Simulation summary

TlAu2PO4 in I-42m / PBEsol / onset of the high-absorption region (α ≥ 10/μm) 1.875 eV / reflectance at 589 nm 27.03 % / index of refraction at 589 nm 2.977 / extinction coefficient k at 589 nm 0.710 / index of refraction at 193 nm 1.978 / extinction coefficient k at 193 nm 1.369
PdTiNi2Ge2 in P-6m2, on the lattice of PdCoNi2Ge2 / PBEsol / computed energy band gap 0.00 eV
SrMg₂P₂O₈ in R3̄ / PBEsol / effective mass of electrons 0.43 m0
HfFeAl₅ in P4/mmm, -3.6% isotropic strain within the (110) plane / rMS-RPBEl / computed energy band gap 0.00 eV
HfTeSe₄ in C2/m / HSE06+D3(BJ) / computed energy band gap 0.90 eV
LaN in Fm-3m, on the lattice of ThN / r²SCAN / computed energy band gap 0.00 eV
Ba₄PtLi in C2/m / BEEF-vdW / average DOS within approximately ±0.2 eV of the Fermi level 0.870 states/eV per atom
MnCoSn in I4mm / PBEsol / compression modulus 116 GPa
Sc₃As₂Bi in P6₃/mmc / PBEsol / formation enthalpy -1.19 eV per atom
TiFe2Ga in Fm-3m / MS1 (remark: doubtful) / average v_F 2.666 10⁵ m/s / spin polarization near the Fermi level -44.31 % / maximum atom-resolved spin moment 1.932 μ_B
W₃Mo₄ in I4/mmm / r²SCAN / compression modulus 292 GPa
Sr₂MgPBi in P4/mmm / AM05 / volume 32.4 Å3/atom
SrSc2TiO6 in P4/mmm, on the lattice of SrSc2HfO6 / GW (G0W0 from PBEsol) / computed lowest direct band-gap energy E_dir 0.995 eV
MoPt3Co2 in P-6m2 / EAM (force field) / compression modulus 234 GPa
MgRh₂CoC in P4/mmm / PBEsol / magnetic moment 0.17 μB per atom
PN₂Br₅ in P1 / PET-MAD-S 1.6+D3(BJ) (machine-learned potential) (remark: doubtful: the cell isn't fully relaxed) / formation enthalpy -0.43 eV per atom